DFT results

## Cl adsorbed on clean GaN(10-10), coverage 6.1 nm⁻², 0.99 nm² cell
RPBE//r²SCAN+rVV10 results
remark: a rebuilt layer, which a real surface needn't reach
vacuum level shift relative to the unmodified surface, referenced to the electrostatic potential deep in the slab: 1.26 eV

## initially bare α-Al2O3(1-102), after replacing 0.8 O per nm² by S, 1.22 nm² cell
RPBE//r²SCAN+rVV10 results
vacuum level shift relative to the unmodified surface, referenced to the electrostatic potential deep in the slab: 0.38 eV